single Co atom on free-standing ML 1T-PtS2 with a top-bottom S vacancy pair at the shortest possible separation | r2SCAN+rVV10 (remark: this method missed its lab check; the saddle is unconfirmed; the empty opening is metastable) | transition-state energy for penetration relative to the free atom -3.44 eV | energy change on moving one Co atom from the bulk to the transition state for crossing the sheet 1.45 eV | relative energy of the pass-through transition state (zero: adatom on pristine sheet) -1.04 eV
CH3N(CH2)CH2 adsorbed on the Al/Sc-terminated Al3Sc(111) surface | optB88-vdW//rev-vdW-DF2 (remark: the same calculation in rev-vdW-DF2 missed its lab check) | ΔE_f (vs. CH4(g), NH3(g), H2(g)) 2.28 eV
pseudomorphic GaP on Si(001), P atom (bonded to 1 Si at 2.30 Å and 3 Ga at 2.36 to 2.41 Å; 1.3 Å into the GaP from the interface) in a stack | HSE (remark: one small model of the interface) | IAO partial charge on P in the ground state -0.11 e
amorphous Ga-Zn oxide (Ga:Zn = 2:1), O atom (bonded to 2 Ga and 1 Zn; 2.78 Å from the defect) at interstitial H (charge -1; as H on metal; nearest metals Zn at 1.7 Å, Zn at 1.8 Å, Zn at 1.9 Å, Ga at 3.1 Å and Ga at 3.5 Å) | r²SCAN (remark: not checked against measurements; a learned potential made the glass; usually not the lowest form at this charge; includes a lasting rearrangement of the glass; without the cell's charged background, about 0.2 eV higher per unit of positive charge; with the core hole its sign may differ) | initial-state oxygen 1s core-electron binding energy minus its mean value in the film without defects -0.55 eV | O 1s binding energy shift without final-state effects, relative to the same atom in the absence of the defect 0.03 eV
bare Ru(0001), MoCl5 adsorbed on a full inhibitor layer of 3-hexyne (bound by hexyne → C6H9* + ½ H2; 3.2 per nm²), less one molecule per cell,, 1.57 nm² cell | r2SCAN+rVV10 | shortest distance from the molecule's Cl to the surface's Ru 2.36 Å | shortest distance from the molecule's Mo to the surface's Ru 2.64 Å | z-position of the precursor Mo relative to the top heavy atom of the undisturbed layer -1.5 Å | total Bader charge of the adsorbed molecule -1.21 e
a-SiO2 functionalized with OH at 4.1 groups/nm², C atom (in C3H6O; bonded to 3 H and C; C-C 1.51 Å) of reacted acetone (inserted into a surface Si-O bond), surface concentration Γ = 0.69 nm⁻² | r2SCAN ΔSCF on r2SCAN+rVV10 geometries (remark: not checked against measurements; one small patch, and a learned potential made the glass; the surface is metastable, as it has a lower form; other products may be lower) | core-level C 1s binding-energy shift (relative to C bonded to 3 H and C in gaseous acetone) -0.69 eV | initial-state part of the C 1s shift (relative to C bonded to 3 H and C in gaseous acetone) 0.22 eV | final-state (screening) part of the C 1s shift (relative to C bonded to 3 H and C in gaseous acetone) -0.91 eV
CH3N(C)CH2CNCH2 on Co(0001) | r2SCAN+rVV10//rev-vdW-DF2 (remark: the same calculation in rev-vdW-DF2 missed its lab check; its magnetic state may differ from rev-vdW-DF2's) | ΔE_f (vs. CH4(g), NH3(g), H2(g)) 7.20 eV
amorphous phase of InGaZnO4 (3 K/ps quench), O atom (of a hydroxyl; neighbours Zn at 1.97 Å (which has 4 O), Zn at 1.99 Å (5 O); H at 0.972 Å; 0.97 Å from the defect) at interstitial H (charge +1; as a hydroxyl; nearest metals Zn at 2.4 Å, Zn at 2.5 Å, In at 2.7 Å, Ga at 2.7 Å and Zn at 2.8 Å), convolved with a 1 eV broadening function, energies calibrated on the observed peak of ZnO | r2SCAN with half a core hole (remark: not checked against measurements; a learned potential made the glass; includes a lasting rearrangement of the glass) | maximum cross-section σ_max of the 1st of 3 O K-edge absorption peaks 1.28 Mb | O K-edge XANES peak height (absolute cross section, 2nd of 3 peaks) 0.79 Mb | σ_peak (O K-edge XAS, peak 3 of 3) 0.62 Mb
dissociation of adsorbed CH3C(CH2)CH3 into adsorbed CH3C(CH2)CH2 and H on the Al/Ni-terminated NiAl(110) surface | harmonic transition-state theory on RPBE//rev-vdW-DF2 (remark: the reactant is unbound in this method, so this means little) | log10 of the forward rate constant in s⁻¹ at 200 °C 1.2 | log10 of the forward rate constant in s⁻¹ at 300 °C 3.1 | log10 of the forward rate constant in s⁻¹ at 400 °C 4.4
MoSi2 [I4/mmm], vacancy-mediated silver diffusion, replacing silicon, with a silicon-site vacancy as its partner | RPBE on r2SCAN geometries (remark: not checked against measurements; activation energies built on it missed their lab check) | migration energy in the (001) plane 0.65 eV | E_m (3D), upper bound 1.61 eV | peak energy of the highest impurity–vacancy exchange step, measured from the most strongly bound impurity–vacancy pair 0.11 eV
amorphous In-Ga-Zn oxide (In:Ga:Zn = 1:2:1), O atom (bonded to 1 In and 2 Ga; 2.75 Å from the defect) at an O vacancy holding two H (charge 0; as two H on metals; the missing O was bonded to 1 In, 2 Ga and 1 Zn; nearest metals Ga at 1.8 Å, Ga at 2.1 Å, In at 2.1 Å, Zn at 2.6 Å and Zn at 3.6 Å) | r²SCAN (remark: not checked against measurements; a learned potential made the glass; with the core hole its sign may differ) | initial-state oxygen 1s core-electron binding energy minus its mean value in the film without defects 0.28 eV | O 1s binding energy shift without final-state effects, relative to the same atom in the absence of the defect -0.04 eV
cleavage of the Si–N bond of the silicon nitride cluster model Si(NH2)F2-NHSiH3 by H3PO4 in aqueous solution, associative pathway, 3 additional explicit waters, etchant concentration 1 mol/L | PBE0-D3(BJ)/SMD//B3LYP-D4 (remark: this method missed its lab check) | G(reactant complex) − G(separated reactants) at 25 °C 14.8 kJ mol⁻¹ | ΔG(INT1, adduct) at 25 °C relative to separated reactants -33.0 kJ mol⁻¹ | G(TS2) − ΣG(isolated reactants) for the Si–O bond-forming step at 25 °C 3.4 kJ mol⁻¹ | ΔG of the second intermediate vs. separated reactants (adduct, 25 °C) -14.9 kJ mol⁻¹ | ΔG(separated reactants → adduct IM3) at 25 °C -49.8 kJ mol⁻¹ | relative Gibbs energy of intermediate 4 (adduct, 25 °C, separated reactants taken as zero) -65.0 kJ mol⁻¹
gas-phase reaction ReO3(OiPr) → ReO3(OH) + propene | ωB97M(2)//PBE0-D3(BJ) (remark: not checked against measurements) | ΔrH(298 K) 88.0 kJ mol⁻¹
amorphous In-Ga mixed oxide with a molar In-to-Ga ratio of 1:2, Ga atom (bonded to 4 O; to 5 O without the defect; 2.82 Å from the defect) at interstitial H (charge -1; as H on metal; nearest metals Ga at 1.5 Å, Ga at 2.2 Å, Ga at 2.8 Å, Ga at 3.1 Å and Ga at 3.7 Å) | HSE06 on r2SCAN geometries (remark: such values missed their lab check; a learned potential made the glass; usually not the lowest form at this charge; includes a lasting rearrangement of the glass; the sign means little, as η is near 1) | ⁷¹Ga quadrupole coupling constant (C_Q) 27.8 MHz
the reaction Zn(C2H5)(acac)* → Zn(C2H5)* + acac* on Ir(111), acac: acetylacetonate | rev-vdW-DF2 (remark: this method puts whole depositions too far uphill) | energy of reaction with all species adsorbed separately 0.16 eV
Si2N2O [Cmc2_1], fluorine-phosphorus pair (FO–PSi), net charge -2 e | r²SCAN (remark: such values missed their lab check) | initial-state O 1s BE shift vs. pristine bulk (one atom, 4.0 Å from defect center) -1.29 eV | initial-state N 1s BE shift vs. pristine bulk (one atom, 4.1 Å from defect center) -0.76 eV | initial-state O 1s BE shift vs. pristine bulk (one atom, 4.1 Å from defect center) -1.56 eV | initial-state N 1s BE shift vs. pristine bulk (one atom, 4.4 Å from defect center) -0.72 eV
EtSH/Ta(110) (clean surface), molecular adsorption, coverage 0.81 nm⁻² | r2SCAN+rVV10 (remark: at best metastable, as a reacted form is lower in r2SCAN+rVV10) | surface preparation energy (distortion to the adsorption geometry) 0.10 eV | E_def(adsorbate) 0.03 eV | adsorbate-surface interaction energy E_int at the adsorbed geometry -2.09 eV | nonlocal dispersion contribution to the adsorption energy -0.36 eV
free-standing (101) slab of polar orthorhombic (Pca21) ZrO2 with 8 cation layers, polar c axis, 1 NH substituting for O per face in a 37 Å² surface cell | HSE06 on r2SCAN+rVV10 geometries (remark: not checked against measurements) | E_rel of the parent crystal (reference: bulk monoclinic P21/c) 62.7 meV per cation
SiC [P6_3mc], (5,2) stacking fault on (0001), 4H polytype, Zhdanov notation read towards the Si face | r²SCAN | normal displacement across the fault (positive for expansion) -0.011 Å | electron potential-energy step across the fault, towards the cation face -0.194 eV
gas-phase ion-pair dissociation e⁻ + C2F3Cl → CF2CCl⁺ + F⁻ + e⁻, parent molecule: chlorotrifluoroethylene | CCSD(T)//ωB97X-D3(BJ) (remark: not checked against measurements; a ground state's spin is unsure) | thermodynamic threshold (T = 0 K) 11.15 eV
the gas-phase dissociation TaH4⁺ → TaH3⁺ + H | ωB97M-V//ωB97X-D3(BJ) (remark: not checked against measurements) | 0 K dissociation energy 2.89 eV
surface reaction CCCHCC(a) → CHCC(a) + C2(a) on (Sc,Si)-terminated ScSi(010) in the c < a < b axis convention | harmonic transition-state theory on optB88-vdW//rev-vdW-DF2 (remark: the same calculation in rev-vdW-DF2 missed its lab check on barriers; the program warned about an electronic state) | log10 k_b (s⁻¹ per site, unit coverages) at 300 °C 0.3
InP (F-43m) at 6.25% O occupancy of the P site (1.2×10²¹ O atoms per cm³), periodic doping, neutral charge state, lattice vectors held at pristine r2SCAN+rVV10 values, SOC off | TASK on r2SCAN geometries (remark: not checked against measurements; its carriers are neither clearly free nor bound) | calculated mean in-gap impurity-band position ⟨E_IB⟩ − E_VBM 1.54 eV | calculated E_bottom(in-gap impurity band) − E_V 0.78 eV | calculated in-gap impurity band top (VBM = 0) 1.69 eV | fractional occupation of the impurity band in the band gap 50 % | proportion of the impurity-induced gap states residing on oxygen 7 % | total projected weight of the in-gap impurity states on O's neighbors 38 %
Ag [Fm-3m], free-standing 1.42 nm thick (111) film, 6 atomic layers, 300 K, current along [10-1] | PBEsol + non-self-consistent spin-orbit coupling on rescaled r2SCAN geometries (remark: not checked against measurements) | width-normalized ballistic conductance at ΔE_F = -0.2 eV 16.6 G₀/nm | width-normalized ballistic conductance at ΔE_F = -0.1 eV 16.5 G₀/nm | width-normalized ballistic conductance at ΔE_F = +0.1 eV 17.0 G₀/nm | width-normalized ballistic conductance at ΔE_F = +0.2 eV 17.4 G₀/nm